First-principles data

We ran r²SCAN on Zr2RuZn3 in R-3m, rhombohedral and found that its site moments (Zr) is 0.43 μB and its site moments (Ru) is -0.23 μB.
We ran r2SCAN+rVV10 on CuClF2 in P-1 and found that its site moments (Cu) is 0.76 μB.
We ran r2SCAN+U on Ra2MnNpO6 in Fm-3m, cubic and found that its site moments (Mn) is 4.14 μB, its site moments (Np) is 1.37 μB and its site moments (O) is -0.05 μB.
We ran r²SCAN on MnNiIr2 in P4/mmm, tetragonal and found that its site moments (Mn) is 3.32 μB, its site moments (Ni) is 0.08 μB and its site moments (Ir) is -0.10 μB.
When Cs2KVF6 in R-3m, rhombohedral is calculated with r2SCAN+U, the site moments (V) is 1.55 μB.
We ran r²SCAN on Zr6MnSn2 in P-62m and found that its site moments (Mn) is 2.91 μB.
We ran r²SCAN on NiPd14In in Amm2, orthorhombic and found that its site moments (Ni) is 1.11 μB.
We ran r²SCAN on Li2EuSiS4 in I-42m and found that its site moments (Eu) is 6.88 μB.
When KPu2Br8 in P-1, triclinic is calculated with r2SCAN+rVV10, the site moments (Pu) is 4.38 μB.
We ran r²SCAN on CuNi4Se8 in F-43m, cubic and found that its site moments (Ni) is 0.06 μB.
When Sc2Co3Pt in P63/mmc, hexagonal is calculated with r²SCAN, the site moments (Sc) is -0.35 μB, the site moments (Co) is 1.66 μB and the site moments (Pt) is 0.07 μB.
When La5Sn2Si in Pbam, orthorhombic is calculated with r²SCAN, the site moments (Sn) is -0.05 μB and the site moments (Si) is -0.07 μB.